Zn7Sr3Ba2 (P-62m)
functional: r²SCAN
N_5d(EF) of Ba in states/(eV·Ba atom): 1.20
N_4d(EF) of Sr in states/(eV·Sr atom): 0.66
N_3d(EF) of Zn in states/(eV·Zn atom): 0.005

Ni2Nb2GeSi (Pmc2_1)
functional: r²SCAN
imaginary part of the interband dielectric function at 0.5 eV: 63
imaginary part of the interband dielectric function at 0.75 eV: 32
imaginary part of the interband dielectric function at 1 eV: 25
imaginary part of the interband dielectric function at 1.25 eV: 26
imaginary part of the interband dielectric function at 1.5 eV: 26
imaginary part of the interband dielectric function at 2 eV: 22